Calculated properties

| Crystal | Space group | Case | Functional | Remark | Result |
|---|---|---|---|---|---|
| PdNiCuSn | #47 | Ag substitutional on Pd, 12.5% Ag-doped | r2SCAN+rVV10 | - | density of states within about 0.4 eV of the Fermi level 0.424 states/eV per atom |
| PbSnSe2 | - | neutral Pb-on-Se antisite (next to 3 Pb) in a sheet, 36-atom supercell | r2SCAN+rVV10 | doubtful | work function 5.38 eV |
| Ir4Ni | R-3m | (10-11) surface, 9.3 Å film | r2SCAN+rVV10 | - | work function 5.29 eV |
| Ag2ZnSiS4 | Pc | Cu substituting for Zn, 1 in 4 | DFT (r2SCAN) | - | lattice constant a 6.439 Å; lattice constant b 6.540 Å; lattice constant c 10.12 Å; mean distance from the doped site to its 4 nearest neighbours 2.293 Å; change in volume per atom -0.729 % |
| InBi (indium bismuthide) | #59 | (010) face, thickness t = 11.3 Å | DFT (PBEsol) | - | mean distance to the nearest neighbour 3.147 Å; distance between the film's outermost nuclei 8.843 Å; shortest distance between two atoms 3.144 Å |
| Mg14InBi | #187 | - | GAM | - | density of states within about 0.4 eV of the Fermi level 0.450 states/eV per atom |
| Pd3In | Pm-3m | Pb substituting for Pd, 1 in 24 | r2SCAN+SOC | doubtful: it includes the strain energy of another functional's geometry | substitution energy -0.18 eV |
| Nb2Ir2In | P4/mbm | - | r2SCAN+D3(BJ)-ATM | - | density of states within about 0.2 eV of the Fermi level 0.492 states/eV per atom |
| CaPdAgZn | #160 | (11-20) face, thickness t = 8.8 Å | PET-OMAD-S (machine-learned potential) | - | surface energy 0.96 J/m² |
| Ta3Mo5 | #229 | neutral Ta-on-Mo antisite (next to 8 Mo), 32-atom supercell | DFT (r2SCAN) | - | density of states within about 0.4 eV of the Fermi level 0.579 states/eV per atom |
| Ti3Pt2PdZn2Al | Amm2 | (010) surface, 19.3 Å film | DFT (PBEsol) | - | density of states within about 0.2 eV of the Fermi level 0.767 states/eV per atom |
| cubic perovskite cesium cadmium fluoride | - | Al substitutional on Cd, 1 out of 7 | DFT (PBEsol) | - | substitution energy -3.39 eV |
| LiSrP | #194 | (11-20) face, thickness t = 10.9 Å | DFT (r2SCAN) | - | ionization energy 3.49 eV |
| Ru3Co | P63/mmc | - | DFT (r2SCAN) | - | volume 12.7 Å³ per atom |
| Ni2SnAs | Pmmn | (001) surface, 6.5 Å film | DFT (r2SCAN) | - | work function 3.91 eV |
| La4CoPd3Ge4N4 | I-42m | - | PET-OMat-S (machine-learned potential) | - | bulk modulus 118 GPa |
| ScTi2Al4 | #139 | - | DFT (r2SCAN) | - | lattice constant a 6.731 Å; lattice constant c 5.389 Å |
| Ag9Zn2Al | #123 | neutral Ag-on-Zn antisite, 24-atom simulation cell, with respect to the elemental phases | r2SCAN+D3(BJ)-ATM+SOC | - | formation energy 0.04 eV |
| Au4Ag | #12 | Cd substitutional on Au, 1 out of 24 | DFT (r2SCAN) | - | density of states within about 0.4 eV of the Fermi level 0.261 states/eV per atom |
| ZrCuSn | #187 | (11-20) face, thickness t = 8.8 Å | DFT (r2SCAN) | - | work function 4.26 eV |
| MgSc2Ir | #123 | (110) face, thickness t = 13.2 Å | r2SCAN+SOC | - | density of states within about 0.2 eV of the Fermi level 0.596 states/eV per atom |
| HfGeTe | P4/nmm | (100) surface, 9.6 Å film | DFT (PBEsol) | - | work function 4.40 eV |
| BaLaAl2Ge2 | #164 | neutral Al vacancy defect, 54-atom supercell | DFT (r2SCAN) | doubtful: the cells may differ in a second way, such as a distortion that only some of them made, so their differences needn't come from the stated change | density of states within about 0.4 eV of the Fermi level 0.417 states/eV per atom |
| IrCoCuSi | #216 | Au substitutional on Cu, 1 out of 8 | PET-OMAD-S (machine-learned potential) | - | substitution energy 1.60 eV |